Calculated properties

Measurements on unstrained Mo2B (I4/mcm) find a density of 9.3 g/cm³. Measurements on unstrained Mo2B (tetragonal, I4/mcm) find a = 5.543 Å. We ran DFT (r2SCAN) on tetragonal Mo₂B (under biaxial strain of +0.5% in the (001) plane) and found that its lattice constant a is 5.574 Å, its lattice constant c is 4.733 Å, its density is 9.156 g/cm³, its mean distance to the nearest neighbour is 2.378 Å, its shortest distance from Mo to its first shell of neighbours is 2.384 Å and its longest distance from Mo to its first shell of neighbours is 3.029 Å.
When tetragonal CdCrRh₄Ga₂ (space group P4/mmm) is calculated with HISS, the magnetic moment is 0.0 μB/atom.
When Sc4AgNi2Li (space group R-3m) is calculated with DFT (r2SCAN), the formation energy is -0.3 eV/atom.
We ran hybrid DFT (HSE06) on tetragonal Ti₄Mn (space group I4/m) and found that its calculated band gap is 0.0 eV.
We ran HSEsol on double perovskite Sr₂NiWO₆ (space group I4/m) and found that its magnetic moment is 0.2 μB/atom.
We ran rVV10 on rhombohedral NbSSe (space group R3m) and found that its elastic constant C33 is 51.18 GPa, its elastic constant C44 is 7.42 GPa and its Poisson's ratio (Hill average) is 0.296.
We ran DFT (PBEsol) on orthorhombic Ta₆NbWC₄N₄ (space group Fmm2) (+2% axial strain along [010] at fixed cross-section) and found that its density of states within about 0.4 eV of the Fermi level is 0.447 states/eV per atom, its energy relative to the unstrained cell is 7.736 meV/atom and its uniaxial stress, positive in tension is 11.28 GPa.
We ran DFT (PBEsol) on 4H hexagonal Ag and found that its density of states within about 0.2 eV of the Fermi level is 0.271 states/eV per atom and its mean Fermi velocity is 13.69 10⁵ m/s.